Formula, Symmetry, Theory, Remark, Mean density of states in a window of roughly ±0.2 eV centred on EF [states/eV per atom]
tetragonal CaCuSe2, No. 123, DFT (r2SCAN), doubtful, 0.270
AlB2-type ZrB2, P6/mmm, DFT (PBE), -, 0.104